magnesium dititanate (space group Cmc2_1, No. 36) by HSE06 -> calculated band gap 4.49 eV [observed: MgTi2O5 (pseudobrookite, Cmcm): band gap 3.4 eV]
C15H16N2OS (space group P21) by HSE06 -> calculated band gap 4.25 eV
Ag4ScCa3 (space group P4/mmm, No. 123) by r²SCAN -> calculated band gap 0.00 eV
U3K2N6 (space group C2/m, No. 12) by HSE06 -> calculated band gap 2.59 eV